Simulation summary

| crystal | system | functional | remark | result |
|---|---|---|---|---|
| CH₃OH* decomposition to CH₃O* and H* on the (110) face of molybdenum carrying 2.3 acetylacetonate groups per square nanometer | 1.75 nm² cell, acac: acetylacetonate | r2SCAN+rVV10//rev-vdW-DF2 | not checked against measurements; the layer has a lower arrangement that the search missed | ΔE_rxn (species adsorbed separately) -1.54 eV |
| hydroxylated α-Al₂O₃(0001) surface bearing 15.3 bridging OH per nm² | reaction O-AlMeCl* + O → O-AlCl(CH2)* + OH (hydrogen abstraction by a radical; following O-H* + AlMe2Cl → O-AlMeCl* + CH4; the grafted Al is bonded to one O and two OH of the surface), periodic cell with a 1.37 nm² cross section | RPBE//r2SCAN+rVV10 | not checked against measurements | net energy change from isolated reactants to isolated products -0.33 eV; ΔE (separated reactants → adsorbed products, before desorption) -0.71 eV; energy cost of releasing the product molecule from the surface into the gas phase 0.39 eV |
| MgF₂(110) | ligand transfer F* + AlCl(CH3)2 → CH3* + AlFCl(CH3), which hands CH3 to a top Mg atom (originally bonded to 5 F; already with 1 CH3 in place of as many F), lateral cell area of 1.58 nm² | rev-vdW-DF2//r2SCAN+rVV10 | not checked against measurements; the ligand ends on another atom | energy of reaction between the separated reactants and the separated products 1.01 eV |
| bare cubic TaN(100), distorted | etch step *NH2 + *NH → *N + NH3(g) (NH3 forming from NH2 and a neighbouring NH; once the site has reacted with 3 HCl), lateral cell area of 1.54 nm² | RPBE//r2SCAN+rVV10 | not checked against measurements; its electronic state is in doubt; other bonds change too; the ideal slab's distortion is peculiar to this cell; the initial surface may have a lower form; the reference surface relaxed to a lower form | reaction energy to the separated products 0.92 eV; reaction energy to separated products at the most favourable site found 0.32 eV; ΔE_rxn before desorption of the products -0.31 eV |
| the reaction CF2CCHCCF* → CCCHCCF2* + F* on Al/Cu-terminated θ-CuAl2(101) | - | RPBE//rev-vdW-DF2 | not checked against measurements | ΔE_rxn (species adsorbed separately) -1.80 eV |
| H₂O* → OH* + H* on Ru(0001) at a MeCp precoverage of 1.9 nm⁻² | simulation cell of 1.59 nm² in the surface plane | rev-vdW-DF2 | not checked against measurements | ΔE_rxn (species adsorbed separately) -0.66 eV |
| amorphous SiBCN with 8% H (modelled as Si28B24N54C8H10) | reaction B-C + HBr → B-Br + H-C of one molecule with one B-C bond, at one 1.72 Å bond picked for a low transition state, with the attacked B bonded to 1 N and 2 C, and the leaving C to 4 B at angles of 87°, 109° and 119° to the bond | r2SCAN on r2SCAN+rVV10 geometries | the same calculation in r2SCAN+rVV10 missed its lab check on reaction energies; the glass is a bond-switching model; this glass's gap and easiest reactions may be those of defects; the molecule splits at another bond first | ΔEr with respect to the isolated gas molecule and the empty glass host (exothermic if < 0) -0.61 eV |
| amorphous SiO₂ surface with an OH density of 4.1 nm⁻² | reaction O-H* + O-SnBr3* → (O)2SnBr2* + HBr (later ligand exchange; following O-H* + SnBr4 → O-SnBr3* + HBr; the grafted Sn is bonded to one O of the surface), 1.45 nm² slab cell | ωB97M-V//r2SCAN+rVV10 | not checked against measurements; one patch of a glass that a learned potential made | reaction energy to the separated products 1.24 eV; energy of reaction to the adsorbed products (desorption not included) 0.87 eV; E_des (product) 0.37 eV |
| Si₂H₆(ads) → SiH₃SiH₂(ads) + H(ads) on NbSi₂(101̄2) (Si termination, Br precoverage 6.5 nm⁻²) | simulation cell of 1.53 nm² in the surface plane | optB88-vdW//rev-vdW-DF2 | not checked against measurements; the surface itself rearranges; an adsorbed state may be short-lived; the layer rearranges into a higher form than its reference, and a lower one may exist | ΔE_rxn (species adsorbed separately) -0.15 eV |
| CCCH₂CH₂CH(O)CO* → CCCH₂CH₂CH(C)O* + O* on Ir(100) | - | optB88-vdW//rev-vdW-DF2 | not checked against measurements | ΔE_rxn (species adsorbed separately) 0.20 eV |
| H transfer from adsorbed SiHBr to the Mo/Si-terminated tetragonal MoSi₂(110) surface to give SiBr* and H* | - | RPBE//rev-vdW-DF2 | not checked against measurements | ΔE_rxn (species adsorbed separately) 0.21 eV |
| the reaction Ti(CH3)Cl3* + SiCl3* → Ti(CH3)Cl2* + SiCl4* on Si/Ti-terminated C54-TiSi2(131) (axes a < b < c) | - | RPBE//rev-vdW-DF2 | this method puts whole depositions too far uphill | ΔE_rxn (species adsorbed separately) 1.03 eV |
| the reaction Al(CH3)2Cl2* → Al(CH3)2Cl* + Cl* on Al-terminated D023-ZrAl3(110) | - | rev-vdW-DF2 | this method puts whole depositions too far uphill | ΔE_rxn (species adsorbed separately) -0.40 eV |
| the reaction Ni(CH2CHCH)* → Ni* + CH2CHCH* on Ni-terminated δ-Ni2Si(100) (axes b < a < c) precovered with 8.6 SiCl per nm² | 1.05 nm² cell | optB88-vdW//rev-vdW-DF2 | this method puts whole depositions too far uphill; the layer rearranges into a higher form than its reference, and a lower one may exist; the layer rearranges into a lower form than its reference; the surface itself rearranges; the layer has a lower arrangement that the search missed | ΔE_rxn (species adsorbed separately) 1.79 eV |
| amorphous La2Hf2O7 | reaction La-O + NH3 → La-NH2 + H-O of one molecule with one La-O bond, at one 2.41 Å bond picked for a low transition state and for a low product, with the attacked La bonded to 6 O, and the leaving O to 1 Hf and 2 La at angles of 86° and 117° to the bond | r2SCAN+rVV10 | this method missed its lab check on reaction energies; a learned potential made the glass; other bonds change too; the search is unsure in glasses with a metal; the energy may include a settling of the glass | ΔEr with respect to the isolated gas molecule and the empty glass host (exothermic if < 0) -0.21 eV |
| β-Si3N4(0001) with 6.0 NH2 and 6.0 NH per nm² | etch step (*N)2SiF2 + CHF3(g) → (*N)SiF3 + *N(CHF2) (CHF3 breaking the Si-N back bond; once the site has reacted with 1 HF; the site also has a dative bond to *NH2), 1.50 nm² cell | RPBE//r2SCAN+rVV10 | not checked against measurements; other bonds change too | ΔE_rxn (separated reactants → product, best site found) 1.35 eV |